r2SCAN+U predicts that Cl2F4K2Mo (space group C2/m) has an electron effective mass of 19.00 m_e.
r2SCAN+U predicts that Ba2NiF6 (space group Cmce) has an electron effective mass of 7.50 m_e.